LAK + Landauer transport gives the hcp Ru (10-13)[1-210] symmetrical tilt grain boundary containing Cu (taking the place of ruthenium atoms, 4.5 solute atoms per square nanometre) (remark: the same calculation in r2SCAN missed its lab check on pure metals' clean boundaries; may not be converged) a specific resistance added to the clean boundary's of 0.176 fΩ m², a specific resistance of 0.494 fΩ m², a mean electron reflection probability of 46.6 % and a Landauer conductance per area of 0.9431 ×10¹⁵ S/m².
LAK + Landauer transport predicts that the Cl-substituted Σ5 (210)[001] STGB (Al site) of CsCl-type NiAl (2.73 at/nm² of solute) (remark: the same calculation in r2SCAN missed its lab check on pure metals' clean boundaries; may not be converged) has a specific resistance added to the clean boundary's of 0.143 fΩ m², a specific resistance of 0.994 fΩ m², a mean electron reflection probability of 50.2 % and a Landauer conductance per area of 0.5049 ×10¹⁵ S/m².
PBEsol + Landauer transport predicts that O at the asymmetric 35.4° grain boundary (1 -4 1)/(-11 -4 5) (Σ27) in bcc Mo (lowest arrangement found, 1.58 solute atoms per nm²) (remark: the same calculation in r2SCAN missed its lab check on pure metals' clean boundaries; the solute changed the boundary's structure) has a specific resistance added to the clean boundary's of 0.103 fΩ m², a specific resistance of 1.01 fΩ m², a mean electron reflection probability (incident from the (1 -4 1) grain) of 56.3 %, a mean electron reflection probability (incident from the (-11 -4 5) grain) of 55.7 % and a Landauer conductance per area of 0.5538 ×10¹⁵ S/m².
PBEsol + Landauer transport gives Ru-for-Si substitution at the (011) twin boundary of C54-TiSi2 (solute density 0.88 per nm², axis labels chosen so that a < b < c) (remark: the same calculation in r2SCAN missed its lab check on pure metals' clean boundaries; may not be converged) a specific resistance added to the clean boundary's of 0.34 fΩ m², a specific resistance of 1.12 fΩ m², a mean electron reflection probability of 40.7 % and a Landauer conductance per area of 0.3626 ×10¹⁵ S/m².
r2SCAN + Landauer transport gives the fcc Ir Σ9 (221)[1-10] symmetrical tilt grain boundary containing Al (taking the place of iridium atoms, 1.13 solute atoms per square nanometre) (remark: this method missed its lab check on pure metals' clean boundaries; may not be converged) a specific resistance added to the clean boundary's of 0.082 fΩ m², a specific resistance of 0.716 fΩ m², a mean electron reflection probability of 58.4 % and a Landauer conductance per area of 0.8148 ×10¹⁵ S/m².
r2SCAN + Landauer transport predicts that the Ru-doped Σ3 (111)[1-10] coherent twin grain boundary of fcc Cu (taking the place of copper atoms, 6.02 solute atoms per square nanometre) (remark: this method missed its lab check on pure metals' clean boundaries; the solute hardly binds there; the solute's site lies off the boundary plane; may not be converged) has a specific resistance added to the clean boundary's of 0.695 fΩ m², a specific resistance of 0.720 fΩ m², a mean electron reflection probability of 44.5 % and a Landauer conductance per area of 0.6187 ×10¹⁵ S/m².
LAK + Landauer transport gives Ru at the Σ11 (113)[1-10] symmetric tilt grain boundary in fcc Rh (taking the place of rhodium atoms, 1.19 solute atoms per square nanometre) (remark: the same calculation in r2SCAN missed its lab check on pure metals' clean boundaries; the solute hardly binds there; the solute's site lies off the boundary plane; may not be converged) a specific resistance added to the clean boundary's of 0.014 fΩ m², a specific resistance of 0.200 fΩ m², a mean electron reflection probability of 32.3 % and a Landauer conductance per area of 1.612 ×10¹⁵ S/m².
r2SCAN + Landauer transport predicts that interstitial B at the Σ7 (321)[-111] symmetric tilt grain boundary in CsCl-type RuAl (1.0 at/nm² of solute) (remark: this method missed its lab check on pure metals' clean boundaries; may not be converged) has a specific resistance added to the clean boundary's of 0.020 fΩ m², a specific resistance of 1.14 fΩ m², a mean electron reflection probability of 60.9 % and a Landauer conductance per area of 0.5346 ×10¹⁵ S/m².